Computed values

According to r²SCAN+SOC, Rh8Pt in I4/mmm (remark: doubtful: it includes the strain energy of another functional's geometry) has a formation energy of -0.01 eV/atom.
According to DFT (PBEsol), CsPdC2N2Br in I4/mmm has a formation energy of -0.26 eV/atom.
According to rSCAN, In2HfSiO7 in Cm (remark: doubtful: it includes the strain energy of another functional's geometry) has a formation energy of -2.69 eV/atom.
At the SOGGA11 level, BaMgGa4 in P6/mmm shows a formation energy of -0.39 eV/atom.